First-principles data

According to SevenNet-l3i5 (machine-learned potential), the Co-Ir-Al compound CoIr$_{2}$Al$_{4}$ in C2/m (remark: without LO-TO splitting) has a highest phonon wavenumber at q = 0 (without LO–TO splitting) of 377 cm-1.

At the PET-OMat-S (machine-learned potential) level, Mo$_{3}$HfC$_{2}$N$_{2}$ in C2/m (remark: without LO-TO splitting) shows a highest phonon wavenumber at q = 0 (without LO–TO splitting) of 646 cm-1.

According to MACE-MPA-0 (machine-learned potential), niobium cobalt gallium phosphide (Nb$_{2}$Co$_{2}$GaP) in I$\bar{4}$2d (remark: without LO-TO splitting) has a highest phonon wavenumber at q = 0 (without LO–TO splitting) of 241 cm-1.

According to SevenNet-l3i5 (machine-learned potential), the Nb-W-Mo-Co compound Nb$_{2}$WMoCo$_{8}$ in P3m1 (remark: without LO-TO splitting) has a highest phonon wavenumber at q = 0 (without LO–TO splitting) of 387 cm-1.

According to PET-OMat-S (machine-learned potential), Y$_{2}$Co$_{2}$CIn$_{2}$ in C2/m (remark: without LO-TO splitting) has a highest phonon wavenumber at q = 0 (without LO–TO splitting) of 898 cm-1.

At the PET-OMat-S (machine-learned potential) level, NbIr2Co in Cmcm (remark: without LO-TO splitting) shows a highest phonon wavenumber at q = 0 (without LO–TO splitting) of 226 cm-1.

According to hybrid DFT (HSE06), Pt2PbGe2 in P63/mmc (remark: without LO-TO splitting) has a highest phonon wavenumber at q = 0 (without LO–TO splitting) of 200 cm-1.

At the MACE-MPA-0 (machine-learned potential) level, the Eu-Mg compound EuMg$_{5}$ in F$\bar{4}$3m (remark: without LO-TO splitting) shows a highest phonon wavenumber at q = 0 (without LO–TO splitting) of 304 cm-1.

According to PET-OMat-S (machine-learned potential), tungsten palladium nickel germanide (WPd$_{2}$NiGe$_{2}$) in P$\bar{4}$m2 (remark: without LO-TO splitting) has a highest phonon wavenumber at q = 0 (without LO–TO splitting) of 249 cm-1.

According to r2SCAN+D3(BJ), C$_{4}$H$_{10}$N$_{2}$S$_{4}$ in P2$_{1}$/c (pressurized to 8 GPa) (remark: without LO-TO splitting) has a highest phonon wavenumber at q = 0 (without LO–TO splitting) of 3416 cm-1.

According to EAM (force field), the Pd-Pt-Ni compound Pd$_{2}$PtNi$_{9}$ in P4/mmm (remark: without LO-TO splitting) has a highest phonon wavenumber at q = 0 (without LO–TO splitting) of 284 cm-1.

According to rev-vdW-DF2, ScHSSe in Cmc21 (remark: without LO-TO splitting) has a highest phonon wavenumber at q = 0 (without LO–TO splitting) of 2254 cm-1.

At the PET-OMat-S (machine-learned potential) level, Ga$_{6}$BN$_{2}$As$_{5}$ in Cm (remark: without LO-TO splitting) shows a highest phonon wavenumber at q = 0 (without LO–TO splitting) of 885 cm-1.

At the HSE03 level, hafnium silver germanide (HfAgGe$_{2}$) in P4/nmm (remark: without LO-TO splitting) shows a highest phonon wavenumber at q = 0 (without LO–TO splitting) of 207 cm-1.

At the DFT-PBEsol level, the Nb-Mo compound NbMo in Pm$\bar{3}$m (-1% strain applied along the [110] axis) (remark: without LO-TO splitting) shows a highest phonon wavenumber at q = 0 (without LO–TO splitting) of 261 cm-1.

At the rev-vdW-DF2 level, Sr$_{2}$SBr$_{2}$ in R$\bar{3}$m (remark: without LO-TO splitting) shows a highest phonon wavenumber at q = 0 (without LO–TO splitting) of 228 cm-1.